HSE predicts that a Fe dopant on a Ga site adjacent to an In dopant on a Ga site in wurtzite GaN (net magnetization 4 μB (q = +1), 5 μB (q = 0)) (remark: from an extrapolated curve; such barriers missed their lab check, and real ones can be far lower) has a hole capture barrier E_b (classical, CCD, initial charge state q = 0) of 0.07 eV and a Marcus barrier height for hole trapping at the defect with charge 0 of 0.08 eV.
one-shot HSE06 on r2SCAN+rVV10 orbitals and geometries predicts that a free-standing Hf0.5Zr0.5O2 slab (parent phase: polar orthorhombic Pca21, orientation: (101), cation layers: 8) (P ∥ c, alt. Hf/Zr planes, O swapped for 2 Cl on both sides, 1× per side per 37 Å²) (remark: not checked against measurements; includes the effect of the field from its faces' net charge; the bare film is only metastable; it may have no barrier to the lower form; only metastable) has a substitution energy per O replaced with 2 Cl, relative to the clean slab, with HCl as reactant and H2O as by-product (negative if exothermic) of -2.579 eV.
LAK ΔSCF on r2SCAN geometries predicts that an In atom (with a share of the trapped electrons; neighbours O at 2.14, 2.16, 2.18 and 2.32 Å; nearest metal Ga at 2.58 Å; 4.2 Å from the defect) at interstitial H (charge -1; as a hydroxyl; nearest metals Zn at 2.5 Å, Ga at 2.5 Å, Zn at 2.6 Å, Ga at 2.7 Å and Zn at 2.8 Å) in amorphous indium gallium zinc oxide with an atomic ratio of In:Ga:Zn = 1:1:2 (remark: not checked against measurements; a learned potential made the glass; metals trap two of the electrons, and in HSE06 such forms are almost never as stable as charge +1; includes a lasting rearrangement of the glass; without the cell's charged background, about 0.2 eV higher per unit of positive charge) has a XPS chemical shift ΔE_b of the In 3d level relative to its mean in the defect-free film of -0.36 eV.
r2SCAN with semicore states predicts that an In atom (bonded to 4 O at 2.06 to 2.14 Å) in a-InZnO (In:Zn = 5:1) (melt-quench model no. 5, without defects) (remark: such values missed their lab check, which had only other elements; a learned potential made the glass) has a quadrupole coupling constant C_Q of ¹¹⁵In of 403 MHz.